## orthorhombic Ho₂Ir₅B₄ (Fmmm)
phonons alone in r2SCAN, at 300 K results
electron MFP at 300 K from r²SCAN: 5.3 nm

## cubic Er₄Rh₇Ge₆ (Im-3m)
phonons alone in r2SCAN, at 300 K results
electron MFP at 300 K from r²SCAN: 5.3 nm

## monoclinic Y₄Mg₃Ir₂ (P2/m)
phonons alone in r2SCAN, at 300 K results
electron MFP at 300 K from r²SCAN: 4.1 nm

## orthorhombic Ca₂Zn₂Si₃ (Cmcm)
phonons alone in r2SCAN, at 300 K results
electron MFP at 300 K from r²SCAN: 5.6 nm

## tetragonal Zr₄TaN₄ (I4/m)
phonons alone in r2SCAN, at 300 K results
electron MFP at 300 K from r²SCAN: 6.0 nm

## Y3HgS (Pnma)
phonons alone in r2SCAN, at 300 K results
electron MFP at 300 K from r²SCAN: 4.0 nm

## hexagonal HfReSi (P-62m)
phonons alone in r2SCAN, at 300 K results
electron MFP at 300 K from r²SCAN: 8.0 nm

## Li4Sn3 (Immm)
phonons alone in r2SCAN, at 300 K results
electron MFP at 300 K from r²SCAN: 9.4 nm

## Ti2Cu (I4/mmm)
phonons alone in r2SCAN, at 300 K results
electron MFP at 300 K from r²SCAN: 7.2 nm

## Heusler YAu2In (Fm-3m)
phonons alone in r2SCAN, at 300 K results
electron MFP at 300 K from r²SCAN: 5.9 nm

## PrNiAs (P63/mmc)
phonons alone in r2SCAN, at 300 K results
electron MFP at 300 K from r²SCAN: 5.4 nm

## Sc5SbTe5 (C2/m)
phonons alone in r2SCAN, at 300 K results
electron MFP at 300 K from r²SCAN: 7.7 nm